Simulation summary

| crystal | space group | system | theory | substitution energy [eV] |
|---|---|---|---|---|
| Ga3Al4N7 | Cm | zinc dopant on a gallium site (Zn(Ga)) (site 1 of 3), substitution level 1/6 | DFT (PBEsol) | 2.58 |